Simulation summary

SevenNet-l3i5 (machine-learned potential) predicts that Pd2FeMn (space group I4/mmm) (remark: not the ground state) has a G_H of 51.07 GPa, an E_Hill of 138.8 GPa, an elastic stiffness c11 of 192.6 GPa, an elastic stiffness c12 of 115.8 GPa, an elastic stiffness c13 of 174.8 GPa and an elastic stiffness c33 of 284.7 GPa.
SevenNet-0 (machine-learned potential) gives YLaNa2Se4 (space group P2/m) a G_H of 17.39 GPa, an E_Hill of 44.54 GPa, a Poisson's ratio (Voigt–Reuss–Hill average) of 0.281, a polycrystalline longitudinal elastic wave velocity v_l of 3.588 km s⁻¹, an isotropic aggregate V_S of 1.980 km s⁻¹ and a Debye temperature Θ_D from the average sound velocity of 217.4 K.
PET-MAD-S 1.6 (machine-learned potential) predicts that YPd (space group Pm-3m) has a G_H of 27.98 GPa, an E_Hill of 75.18 GPa, an energy difference ΔE with respect to the Cmcm phase of 20.12 meV per atom, a Poisson's ratio (Voigt–Reuss–Hill average) of 0.344, a polycrystalline longitudinal elastic wave velocity v_l of 3.947 km s⁻¹ and an isotropic aggregate V_S of 1.927 km s⁻¹.
r2SCAN meta-GGA gives Al3Ru2Mn (space group P4/mmm) (remark: doubtful) a G_H of 110.2 GPa, an E_Hill of 270.1 GPa, an elastic stiffness c11 of 290.8 GPa, an elastic stiffness c12 of 106.6 GPa, an elastic stiffness c13 of 98.78 GPa and an elastic stiffness c33 of 285.3 GPa.
r2SCAN meta-GGA predicts that SnGe2Si13 (space group P-42m) has a G_H of 63.35 GPa, an E_Hill of 153.6 GPa, an elastic stiffness c11 of 153.7 GPa, an elastic stiffness c12 of 57.06 GPa and an elastic stiffness c13 of 56.69 GPa.
PET-OMAD-S (machine-learned potential) gives Al5Pd3Ru3Ge (space group Cmm2) a G_H of 85.58 GPa, an E_Hill of 221.7 GPa, a Poisson's ratio (Voigt–Reuss–Hill average) of 0.295, a polycrystalline longitudinal elastic wave velocity v_l of 5.895 km s⁻¹, an isotropic aggregate V_S of 3.179 km s⁻¹ and a Debye temperature Θ_D from the average sound velocity of 443.0 K.
EAM (force field) predicts that Co3Fe5 (space group I4/mmm) has a G_H of 71.81 GPa, an E_Hill of 190.6 GPa, an elastic stiffness c11 of 320.6 GPa, an elastic stiffness c12 of 67.60 GPa, an elastic stiffness c13 of 163.2 GPa and an elastic stiffness c33 of 222.3 GPa.
optB88-vdW predicts that Na2Zn2AsP (space group P-4m2) has a G_H of 20.98 GPa, an E_Hill of 55.87 GPa, an elastic stiffness c11 of 87.49 GPa, an elastic stiffness c12 of 51.94 GPa, an elastic stiffness c13 of 29.73 GPa and an elastic stiffness c33 of 100.5 GPa.
PET-OMAD-S (machine-learned potential) predicts that HfAg2Ba2Se4S (space group Cm) has a G_H of 23.76 GPa, an E_Hill of 62.62 GPa, a Poisson's ratio (Voigt–Reuss–Hill average) of 0.318, a polycrystalline longitudinal elastic wave velocity v_l of 3.642 km s⁻¹, an isotropic aggregate V_S of 1.882 km s⁻¹ and a Debye temperature Θ_D from the average sound velocity of 214.1 K.
rigid-ion Morse (force field) predicts that ZnSr2Ba3O6 (space group C2) has a G_H of 33.09 GPa, an E_Hill of 84.61 GPa, a Poisson's ratio (Voigt–Reuss–Hill average) of 0.279, a polycrystalline longitudinal elastic wave velocity v_l of 4.320 km s⁻¹, an isotropic aggregate V_S of 2.393 km s⁻¹ and a Debye temperature Θ_D from the average sound velocity of 303.2 K.
PET-OMat-S (machine-learned potential) gives Zn8Ag3 (space group C2/m) a G_H of 13.34 GPa, an E_Hill of 37.87 GPa, a Poisson's ratio (Voigt–Reuss–Hill average) of 0.420, a polycrystalline longitudinal elastic wave velocity v_l of 3.438 km s⁻¹, an isotropic aggregate V_S of 1.278 km s⁻¹ and a Debye temperature Θ_D from the average sound velocity of 172.6 K.
SevenNet-0 (machine-learned potential) predicts that TiCaSeO6 (space group P-31m) has a G_H of 29.43 GPa, an E_Hill of 78.77 GPa, a highest Gamma-point phonon wavenumber of the calculated cell of 713.9 cm-1, a ΔE vs. P312 order of 176.2 meV per atom, a Poisson's ratio (Voigt–Reuss–Hill average) of 0.338 and a polycrystalline longitudinal elastic wave velocity v_l of 5.674 km s⁻¹.
PET-OMat-S (machine-learned potential) predicts that Cr2MoVN4 (space group P-6m2) (P-6m2 order with 9% unlike pairs) has a G_H of 216.8 GPa, an E_Hill of 530.3 GPa, an elastic stiffness c11 of 554.1 GPa, an elastic stiffness c12 of 157.4 GPa, an elastic stiffness c13 of 174.2 GPa and an elastic stiffness c33 of 791.4 GPa.
PET-OMat-S (machine-learned potential) gives Mg4Ti4FeRu3Ni4 (space group P-43m) a G_H of 66.61 GPa, an E_Hill of 172.4 GPa, an elastic stiffness c11 of 214.8 GPa, an elastic stiffness c12 of 102.2 GPa, an elastic stiffness c44 of 74.51 GPa and a Poisson's ratio (Voigt–Reuss–Hill average) of 0.294.
MACE-MPA-0 (machine-learned potential) predicts that CuSc3O (space group P4/mbm) has a G_H of 58.73 GPa, an E_Hill of 147.2 GPa, an elastic stiffness c11 of 179.5 GPa, an elastic stiffness c12 of 44.90 GPa, an elastic stiffness c13 of 71.24 GPa and an elastic stiffness c33 of 159.2 GPa.
GGA-PBEsol predicts that MgGeTeO6 (space group P312) has a G_H of 72.30 GPa, an E_Hill of 183.1 GPa, an elastic stiffness c11 of 306.8 GPa, an elastic stiffness c12 of 128.7 GPa and an elastic stiffness c13 of 58.25 GPa.
SevenNet-0 (machine-learned potential) predicts that Cu4AgRh3 (space group Cm) has a G_H of 38.73 GPa, an E_Hill of 107.4 GPa, a Poisson's ratio (Voigt–Reuss–Hill average) of 0.386, a polycrystalline longitudinal elastic wave velocity v_l of 4.526 km s⁻¹, an isotropic aggregate V_S of 1.949 km s⁻¹ and a Debye temperature Θ_D from the average sound velocity of 274.3 K.
PET-OMAD-S (machine-learned potential) gives Be2HgTe3 (space group Imm2) a G_H of 25.46 GPa, an E_Hill of 65.59 GPa, a Poisson's ratio (Voigt–Reuss–Hill average) of 0.288, a polycrystalline longitudinal elastic wave velocity v_l of 3.622 km s⁻¹, an isotropic aggregate V_S of 1.975 km s⁻¹ and a Debye temperature Θ_D from the average sound velocity of 222.8 K.
r2SCAN meta-GGA gives CdMgSe2 (space group I-42d) a G_H of 16.50 GPa, an E_Hill of 44.69 GPa, an elastic stiffness c11 of 63.15 GPa, an elastic stiffness c12 of 44.79 GPa and an elastic stiffness c13 of 44.82 GPa.
PET-MAD-S 1.6 (machine-learned potential) gives rhombohedral cadmium metastannate a G_H of 49.72 GPa, an E_Hill of 134.5 GPa, an elastic stiffness c11 of 273.7 GPa, an elastic stiffness c12 of 145.3 GPa, an elastic stiffness c13 of 99.14 GPa and an elastic stiffness c33 of 182.7 GPa.
PET-OMat-S (machine-learned potential) gives Pt2Nb3Ti3 (space group Pmm2) a G_H of 77.65 GPa, an E_Hill of 203.1 GPa, a Poisson's ratio (Voigt–Reuss–Hill average) of 0.308, a polycrystalline longitudinal elastic wave velocity v_l of 5.284 km s⁻¹, an isotropic aggregate V_S of 2.784 km s⁻¹ and a Debye temperature Θ_D from the average sound velocity of 361.6 K.
PET-OMat-S (machine-learned potential) predicts that Pt9FeW2 (space group P4/mmm) has a G_H of 87.50 GPa, an E_Hill of 233.9 GPa, an elastic stiffness c11 of 329.7 GPa, an elastic stiffness c12 of 192.9 GPa, an elastic stiffness c13 of 197.5 GPa and an elastic stiffness c33 of 313.2 GPa.
PET-OMat-S (machine-learned potential) gives Ni3PtCa2P4 (space group P-4m2) a G_H of 45.53 GPa, an E_Hill of 121.6 GPa, an elastic stiffness c11 of 176.8 GPa, an elastic stiffness c12 of 83.79 GPa, an elastic stiffness c13 of 96.49 GPa and an elastic stiffness c33 of 204.4 GPa.
PET-OMat-S (machine-learned potential) predicts that Ta2Co3Ir (space group R-3m) has a G_H of 120.6 GPa, an E_Hill of 310.7 GPa, an elastic stiffness c11 of 420.0 GPa, an elastic stiffness c12 of 158.4 GPa, an elastic stiffness c13 of 168.8 GPa and an elastic stiffness c33 of 372.6 GPa.